Computed values

With GGA-PBE, we obtain for Pb₂SSe in R3̄m, No. 166 a formation energy of -0.55 eV per atom. Calculations on a neutral P interstitial in Al3P2As in P3m1 (under -1.2% of biaxial strain in the (0001) plane ({111} on the underlying cubic axes), 24-atom cell) with GGA-PBE yield a net spin moment of the cell of 1 μB and a largest spin moment on one atom of 0.152 μB. With GGA-PBE, we obtain for the (11-20) surface of LaYO3 in P3m1 (5.7 Å film) an ionization energy of 3.78 eV. With GGA-PBE, we obtain for the (010) NbHfO₄ surface in Pmmn, No. 59 (film thickness 7.2 Å) a surface energy of 0.65 J/m². With GGA-PBEsol, we obtain for a neutral Li self-interstitial (Liᵢ) in LiH in R3̄m, No. 166 (biaxially strained by -2.4% in the (111) plane, cell of 54 atoms) a largest shift of a host atom of 0.449 Å. Calculations on the (010) OsSbSe surface in P2₁/c, No. 14 (film thickness 9.5 Å) with PET-OMat-S (machine-learned potential) yield a surface energy of 0.96 J/m². Calculations on the (112̄0) Al₃Ga₂PSb₄ surface in R3m, No. 160 (film thickness 8.5 Å) with r²SCAN yield a mean distance to the nearest neighbour of 2.556 Å, a distance between the film's outermost nuclei of 7.183 Å and a shortest distance between two atoms of 2.312 Å. Calculations on InScN₂ in I4₁/amd, No. 141 with GGA-PBEsol yield an elastic constant C13 of 138.2 GPa, an elastic constant C33 of 326.1 GPa and an elastic constant C44 of 136.6 GPa. With GGA-PBEsol, we obtain for a sheet of 1T-TiSe2 in P-3m1 (1 layer) a density of states within about 0.2 eV of the Fermi level of 0.306 states/eV per atom. Calculations on the (110) ZrHfO₄ surface in I4₁/a, No. 88 (film thickness 7.1 Å) with PBE0@PBE yield a calculated smallest direct gap of 6.374 eV. With GGA-PBEsol, we obtain for VNbO4 in P-421m a lattice constant a of 4.679 Å and a lattice constant c of 5.895 Å. With PET-OMat-S (machine-learned potential), we obtain for a neutral missing Cs atom (v_Cs) in vacancy-ordered double perovskite HfCs₂I₆ (36-atom simulation cell, with respect to the elemental phases) a formation energy of 3.26 eV. With GGA-PBEsol, we obtain for the (11-20) surface of Ru2RhCo2 in R3m (7.8 Å film) a mean distance to the nearest neighbour of 2.447 Å, a distance between the film's outermost nuclei of 6.488 Å and a shortest distance between two atoms of 2.379 Å. With r2SCAN+D3(BJ)-ATM, we obtain for a neutral missing P atom (v_P) in zincblende GaP in F4̄3m, No. 216 (32-atom supercell, P-rich conditions) (remark: doubtful: it includes the strain energy of another functional's geometry) a formation energy of 4.25 eV. Calculations on P substituting for Se (6-fold site) in BaTiSe2H2 in Pmm2 (1 in 8) with GGA-PBE (remark: doubtful) yield a net spin moment of the cell of 0.999 μB. Calculations on WMoO6 in P4mm with r²SCAN (remark: doubtful) yield a lattice constant c of 4.014 Å. Calculations on the (001) Ga₂Ni₃Sb₂ surface in C2/m, No. 12 (film thickness 10.3 Å) with MACE-MPA-0 (machine-learned potential) yield a surface energy of 0.65 J/m². Calculations on a neutral missing Si atom (v_Si) in ThSi₂ in I4₁/amd, No. 141 (30 atoms per supercell) with r²SCAN yield a density of states within about 0.4 eV of the Fermi level of 0.623 states/eV per atom. With r²SCAN, we obtain for the (11-20) surface of SnSi3 in P3m1 (6.1 Å film, hydrogen-capped) an ionization energy of 5.29 eV. With MACE-MPA-0 (machine-learned potential), we obtain for InSc₄Gd₃O₁₂ in P3m1, No. 156 a highest zone-centre vibration of the computed cell of 587.9 cm⁻¹. With LDA, we obtain for the (11-20) surface of Al2CS in R3m (10.4 Å film) an electron affinity of 3.96 eV. Calculations on BeGeAs₂ in P3m1, No. 156 with GGA-PBEsol yield a density of states within about 0.2 eV of the Fermi level of 0.075 states/eV per atom. Calculations on the (010) Ni₂GeSi surface in Pmc2₁, No. 26 (film thickness 16.9 Å) with r²SCAN (remark: doubtful: it includes the strain energy of another functional's geometry) yield a surface energy of 2.17 J/m². Calculations on Ti₃Ta in Fm3̄m, No. 225 with r²SCAN (remark: doubtful: the cell and its end members may not have kept one structure) yield an energy of mixing from Ta and Ti in the Im-3m structure of -10.68 meV/atom. With GGA-PBEsol, we obtain for the (111) diamond cubic Si surface in Fd3̄m, No. 227 (d_slab = 6.3 Å, hydrogen termination) a distance between the film's outermost nuclei other than H of 3.866 Å and a shortest distance between two atoms other than H of 2.346 Å. Calculations on the (112̄0) PtSeTe surface in P3m1, No. 156 (film thickness 9.8 Å) with GGA-PBEsol yield a work function of 4.75 eV. With HSE, we obtain for the (11-20) surface of ScAl3N4 in P3m1 (8.0 Å film) an ionization energy of 5.63 eV. With LDA, we obtain for the (101̄0) CrTi₂N₃ surface in P3̄m1, No. 164 (film thickness 5.1 Å) a density of states within about 0.2 eV of the Fermi level of 0.483 states/eV per atom, a spin polarisation near the Fermi level of 23.92 % and a largest spin moment on one atom of 0.771 μB. With HSEsol, we obtain for a freestanding sheet of ZrHfN₂Cl₂ (remark: doubtful) an ionization energy of 7.40 eV. With MACE-MPA-0 (machine-learned potential), we obtain for AgCuNi in Cmcm, No. 63 a shear modulus (Hill average) of 43.51 GPa, a Young's modulus (Hill average) of 116.4 GPa, a highest zone-centre vibration of the computed cell of 210.9 cm⁻¹, an energy of mixing from NiCu2 and NiAg2 in the I4/mmm structure of 55.49 meV/atom, a Poisson's ratio (Hill average) of 0.337 and a longitudinal speed of sound in a polycrystal of 4.360 km/s. Calculations on the (110) CuNiCo surface in I4mm, No. 107 (film thickness 5.2 Å) with MACE-MPA-0 (machine-learned potential) yield a surface energy of 2.01 J/m². Calculations on Ge3As4 in P-43m with LDA yield a formation energy of 0.03 eV per atom.